Computed values

LAK on r2SCAN geometries gives an O atom (bonded to 2 In and 2 Zn at 2.09 to 2.18 Å) in InGaZnO4 in a low-density amorphous state at 5.24 g/cm³ (quenched, defect-free, sample ID 4) (remark: such values missed their lab check; a learned potential made the glass) a quadrupole coupling C_Q of ¹⁷O of 3.08 MHz.